[rVV10] FePt2Pd in Pmmm: net moment = 1.0 μB/atom
[r2SCAN+rVV10] C6H8N2O3 in C2/c, P = 3 GPa: mean electron mass = 3.04 m_e